- (100) ordered W0.5Mo0.5Si2 surface (space group No. 65), 9.1 Å thin film: r2SCAN D(E) averaged from about 0.2 eV below to about 0.2 eV above E_F 0.426 states/eV per atom
- (010) Ag2 Cu1 Sn1 surface (space group No. 6), 16.0 Å thin film: PBEsol D(E) averaged from about 0.2 eV below to about 0.2 eV above E_F 0.314 states/eV per atom
- (010) B3 N2 P1 surface (space group No. 8), 8.0 Å thin film: LDA D(E) averaged from about 0.2 eV below to about 0.2 eV above E_F 0.079 states/eV per atom
- Mo1 Ru1 (space group No. 187): PBE D(E) averaged from about 0.2 eV below to about 0.2 eV above E_F 0.925 states/eV per atom, average Fermi velocity 4.935 10⁵ m/s
- (10-11) In surface (space group No. 166), 11.5 Å thin film: RPBE (remark: doubtful) D(E) averaged from about 0.2 eV below to about 0.2 eV above E_F 0.622 states/eV per atom
- N3 Nb1 Ti1 Zr1 (space group No. 44): PBEsol D(E) averaged from about 0.2 eV below to about 0.2 eV above E_F 0.401 states/eV per atom
- N2 Nb1 V1 (space group No. 187): PBE D(E) averaged from about 0.2 eV below to about 0.2 eV above E_F 0.152 states/eV per atom, average Fermi velocity 2.406 10⁵ m/s
- Al1 As1 Ga1 N1 (space group No. 156): PBE+D3(BJ) D(E) averaged from about 0.2 eV below to about 0.2 eV above E_F 0.136 states/eV per atom
- Ag1 Al2 Cu1 (space group No. 187): PBEsol D(E) averaged from about 0.2 eV below to about 0.2 eV above E_F 0.253 states/eV per atom, average Fermi velocity 8.490 10⁵ m/s, Voigt–Reuss–Hill shear modulus 42.24 GPa, Young's modulus (Voigt–Reuss–Hill average) 112.9 GPa, elastic stiffness constant C11 165.3 GPa, elastic stiffness constant C12 88.85 GPa
- Ge2 Nb1 Si2 W1, (100) slab, ca. 12 Å thick, in the ordered crystal's own setting: LDA D(E) averaged from about 0.2 eV below to about 0.2 eV above E_F 0.573 states/eV per atom
- N1 Th1, (001) slab, ≈13 Å thick, Th → Hf substitution at the outermost Th sites: PBEsol D(E) averaged from about 0.2 eV below to about 0.2 eV above E_F 0.433 states/eV per atom
- CoCu (space group P-6m2), (11-20) surface, 9.9 Å film: RPBE D(E) averaged from about 0.2 eV below to about 0.2 eV above E_F 1.012 states/eV per atom, spin polarization near E_F -69.45 %, maximum spin magnetic moment on a single atom 1.818 μ_B
- ordered Ta0.25Nb0.75 (space group No. 225): WC D(E) averaged from about 0.2 eV below to about 0.2 eV above E_F 1.463 states/eV per atom, average Fermi velocity 5.344 10⁵ m/s
- (110) La1 Sb2 surface (space group No. 64), 4.5 Å thin film: PBEsol (remark: doubtful) D(E) averaged from about 0.2 eV below to about 0.2 eV above E_F 0.268 states/eV per atom
- LaTe3 (space group Cmcm): PBE+D3(BJ) D(E) averaged from about 0.2 eV below to about 0.2 eV above E_F 0.245 states/eV per atom
- (010) ordered PdSi0.5Ge0.5 surface (space group No. 26), 12.3 Å thin film: LDA D(E) averaged from about 0.2 eV below to about 0.2 eV above E_F 0.411 states/eV per atom
- (11-20) C1 Ta1 V1 surface (space group No. 156), 7.6 Å thin film: PBE D(E) averaged from about 0.2 eV below to about 0.2 eV above E_F 0.789 states/eV per atom
- AgCuIn4 (space group I422), (100) surface, 6.8 Å film: r2SCAN (remark: doubtful) D(E) averaged from about 0.2 eV below to about 0.2 eV above E_F 0.390 states/eV per atom
- (0001) δ-Pd2Al3 surface, 15.7 Å thin film: r2SCAN D(E) averaged from about 0.2 eV below to about 0.2 eV above E_F 0.215 states/eV per atom
- Al1 Pt1, (001) slab, thickness ≈ 10 Å: PBE D(E) averaged from about 0.2 eV below to about 0.2 eV above E_F 0.297 states/eV per atom
- Al3 Ta1, (100) slab, ≈8 Å thick, Al → Ni substitution at the outermost Al sites: PBEsol D(E) averaged from about 0.2 eV below to about 0.2 eV above E_F 0.931 states/eV per atom
- (001) ordered TiGe0.5Si1.5 surface (space group No. 13), 4.3 Å thin film: PBEsol D(E) averaged from about 0.2 eV below to about 0.2 eV above E_F 0.769 states/eV per atom
- C3 Nb1 Ta2 (space group No. 71): PBE D(E) averaged from about 0.2 eV below to about 0.2 eV above E_F 0.308 states/eV per atom
- 1T-TiSe2: LDA D(E) averaged from about 0.2 eV below to about 0.2 eV above E_F 0.327 states/eV per atom, average Fermi velocity 4.245 10⁵ m/s